Computed values

MoFeCu₂ [Pmmm, orthorhombic] by PBEsol => formation energy 0.25 eV/atom
RuCoPtSi6 [Imm2] by PBEsol => formation energy -0.46 eV/atom
CdGeNSb [P3m1, trigonal] by PBE => formation energy 0.27 eV/atom
Hf₂Ti₃TaN₆ [Cm, monoclinic] by PBEsol => formation energy -1.76 eV/atom